Calculations on (CH3)2NNH2 on Ru(0001) at an initial Cp coverage of 1.9 nm⁻² (in-plane cell area 1.59 nm²) with rev-vdW-DF2 (remark: this method missed its lab check on clean surfaces; the clean surface's cell may differ in width) yield an adsorption energy difference from the bare surface (positive if weaker) of 0.53 eV.